First-principles data

alpha-Bi₂Mo₃O₁₂, Mo self-interstitial by r²SCAN with HSE06 band edges => donor ionization energy (+/0) 0.66 eV